We ran r2SCAN on Al₂PdPtTi₂ (P6̄m2) and found that its mean Bader charge (Ti) is 1.27 e, its mean Bader charge (Pd) is -2.37 e, its mean Bader charge (Pt) is -3.17 e and its mean Bader charge (Al) is 1.50 e.